Simulation summary

Calculations on PS2Tb3 (Immm, No. 71) with GGA-PBEsol yield a cell volume per atom of 21 Å³/atom.